DFT results

r2SCAN meta-GGA run on BaCd4Ge3(112) surface (space group P4/mmm, #123) finished: workfunction = 3.9 eV
r2SCAN meta-GGA run on ScRh2Si2(001) surface (space group I4/mmm, #139) finished: workfunction = 3.3 eV
r2SCAN meta-GGA run on ReCoBe(010) surface (space group Imma, #74) finished: workfunction = 4.3 eV
r2SCAN meta-GGA run on Sc2Au2Sn(101) surface (space group P4/mbm, #127) finished: workfunction = 3.6 eV
r2SCAN meta-GGA run on CoGa4Al(100) surface (space group I4/mcm, #140), without spin polarization finished: workfunction = 4.3 eV
r2SCAN meta-GGA run on MnB4(110) surface (space group Im-3m, #229), without spin polarization finished: workfunction = 5.0 eV
r2SCAN meta-GGA run on LaPdAu(101) surface (space group Cmcm, #63) finished: workfunction = 3.2 eV
r2SCAN meta-GGA run on NaCr2S4 (space group P2/m), (11-2) surface finished: workfunction = 5.2 eV